DFT results

* LaFeSnN (P4/nmm), spins alternating (100) planes: DFT-PBEsol magnetic moment 0.00 μB per atom
* SrOsFeSe6 (P-31m): DFT-HSE06 (remark: not the ground state; doubtful: the cells may differ in a second way, such as a distortion that only some of them made, so their differences needn't come from the stated change) magnetic moment 0.42 μB per atom